Compound & Space group & Theory & Remark & Excess enthalpy over a mechanical mixture of Pm-3m RbMnF₃ and Pm-3m KMnF₃ [meV atom⁻¹] \\
\hline
KRbMn2F6 & Fm-3m & DFT-r2SCAN & not the ground state; doubtful: it includes the strain energy of another functional's geometry & 1.149 \\